Simulation summary

[GGA-PBEsol] silver indium selenide AgInSe₂ [I4₁/amd]: density of states within about 0.2 eV of the Fermi level = 0.259 states/eV per atom, energy relative to the I-42d structure = 53.01 meV/atom
[GGA-PBE] Mo₄Cr₂CN [P-3m1] (remark: doubtful): density of states within about 0.2 eV of the Fermi level = 0.750 states/eV per atom
[GGA-PBE] CuIn [P4/mmm], started as Cmmm: computed band gap = 0.0 eV
[RPBE] Ni-Cu-Al compound NiCuAl [I4mm], +1% biaxial strain parallel to (100): density of states within about 0.2 eV of the Fermi level = 0.449 states/eV per atom, mean Fermi velocity = 6.385 10⁵ m/s
[vdW-DF] NaCu3O2 [R-3m]: computed band gap = 1.2 eV
[GGA-PBEsol] KLaHf2O6 [I-42m], +3% uniaxial strain along [001], other dimensions held: lowest optical phonon at the zone centre (negative if imaginary) = -79.25 cm⁻¹
[GGA-PBEsol] wurtzite BN, +0.8% biaxial strain parallel to (11-20): static dielectric constant = 7; vs measured: unstrained BN (phase not stated): static permittivity 4 (ceramic, hot-pressed, approximate)
[r²SCAN] tantalum chromium silicide TaCr₃Si₄ [R3]: density of states within about 0.2 eV of the Fermi level = 0.793 states/eV per atom
[AM05] zirconium titanium germanide ZrTiGe₂ [Amm2], -0.75% axial strain in the [100] direction: computed band gap = 0.0 eV
[GGA-PBE] Nb3Si [Pm-3m]: density of states within about 0.2 eV of the Fermi level = 0.984 states/eV per atom, mean Fermi velocity = 3.018 10⁵ m/s
[PET-OMAD-S (machine-learned potential)] Ga4P3As [I-42m]: shear modulus (Hill average) = 42.91 GPa, Young's modulus (Hill average) = 107.8 GPa, elastic constant C11 = 112.0 GPa, elastic constant C12 = 54.23 GPa, elastic constant C13 = 54.73 GPa, elastic constant C33 = 111.5 GPa
[optB88-vdW] barium silicide BaSi₂ [Pnma]: computed band gap = 0.7 eV; vs measured: band gap 1.3 eV
[LDA] orthorhombic NiGe [Pnma], -1% uniaxial strain along [001]: density of states within about 0.2 eV of the Fermi level = 0.281 states/eV per atom, energy relative to the unstrained cell = 0.505 meV/atom, uniaxial stress, positive in tension = -1.218 GPa
[PET-OMat-S (machine-learned potential)] Y₂NAs [P3m1] (remark: without LO-TO splitting): highest zone-center phonon frequency = 478 cm-1
[PET-OMat-S+D3(BJ) (machine-learned potential)] cesium mercury bromide CsHgBr₃ [P6₃mc]: formation energy = -1.3 eV/atom
[MACE-MPA-0 (machine-learned potential)] NaBaTiBiO₆ [F-43m]: volume = 14 Å³/atom
[WC] In₂Ga₂As₃Sb [R3m], -1.5% axial strain in the [0001] direction: energy relative to the unstrained cell = 1.985 meV/atom, uniaxial stress, positive in tension = -1.468 GPa
[PBE+U] barium osmium manganese oxide Ba₃Os₂MnO₉ [P3m1]: lattice constant a = 5.795 Å, lattice constant c = 7.100 Å
[PET-MAD-S 1.6 (machine-learned potential)] Zr-Ti-Pd-Sn compound ZrTiPd₂Sn₂ [P-4m2], under 2 GPa (remark: without LO-TO splitting): highest zone-center phonon frequency = 229 cm-1
[GGA-PBE] Nb-Mo-Co-Ag compound Nb₃Mo₃CoAg [R3], +0.75% biaxial strain parallel to (0001): density of states within about 0.2 eV of the Fermi level = 1.150 states/eV per atom, spin polarisation near the Fermi level = 10.37 %, largest spin moment on one atom = 0.976 μB, energy relative to the unstrained cell = 1.202 meV/atom, mean in-plane stress, positive in tension = 1.730 GPa
[HSE06@PBE] PtSe2, sheet, on the lattice of PtS2: ionization energy = 5.6 eV
[rev-vdW-DF2] ScSbSeTe2 [Cm] (remark: doubtful: it includes the strain energy of another functional's geometry): formation energy = -0.7 eV/atom
[GGA-PBEsol] Fe-Ni-Cu compound FeNi₂Cu [R3m]: density = 9.132 g/cm³, mean distance to the nearest neighbour = 2.458 Å, lattice constant a = 2.467 Å, lattice constant c = 24.50 Å, mean distance from the Fe site to its 12 nearest neighbours = 2.483 Å
[HSE06@PBE] InGa3Se4 [Cm]: computed smallest direct gap = 1.408 eV
[GGA-PBEsol] magnesium nickel hydride MgNiH₂ [P4/mmm], +3% biaxial strain in (001), no Poisson relaxation: density of states within about 0.2 eV of the Fermi level = 0.181 states/eV per atom, mean Fermi velocity = 7.722 10⁵ m/s
[GGA-PBE] high-temperature clinoenstatite (MgSiO3) [C2/c]: mean distance from the Si site to its 4 nearest neighbours = 1.665 Å
[GGA-PBE] bismuth ruthenium aluminum oxide Bi₂RuAlO₆ [Pmm2], same cell size and shape as Bi₂RuFeO₆: net magnetic moment = 0.0 μB/atom
[PET-OMat-S (machine-learned potential)] titanium iridium silicide Ti₃IrSi₄ [Pm] (remark: without LO-TO splitting): highest zone-center phonon frequency = 429 cm-1
[WC] In3NPSb [P3m1]: density of states within about 0.2 eV of the Fermi level = 0.196 states/eV per atom
[revPBE] WSSe, sheet, +3% uniaxial strain in its plane, at right angles to a shortest lattice vector: ionization energy = 5.3 eV
[PBE+U] strontium magnesium gadolinium antimonide Sr₃Mg₂Gd₂Sb₆ [Pbam]: lattice constant a = 12.34 Å, lattice constant b = 14.91 Å, lattice constant c = 4.566 Å
[GGA-PBE] iridium palladium nickel germanide IrPd₂NiGe₂ [P-4m2], +1.2% axial strain in the [100] direction: volume = 15 Å³/atom